{"compound": "AuGeRhS4", "space_group": "Imma, orthorhombic", "system": "-2.25% biaxial strain parallel to (100), zero out-of-plane strain", "method": "PBEsol", "remark": "doubtful: two programs disagree under PBEsol", "E_strain [meV per atom]": 15.67}
{"compound": "NiTa7", "space_group": "Im-3m, cubic", "system": "biaxial ε∥ = +2.25%, (110) plane", "method": "MACE-MPA-0 (machine-learned potential)", "volume per atom [Å^3/atom]": 18}
{"compound": "HfTiNi2Si2", "space_group": "R3m", "system": "-1.5% biaxial strain in the (0001) plane", "method": "HSE06", "volume per atom [Å^3/atom]": 15}
{"compound": "Ir3NiSi2", "space_group": "P-4m2, tetragonal", "method": "HSE06", "density of states within about 0.4 eV of the Fermi energy [states/eV per atom]": 0.374}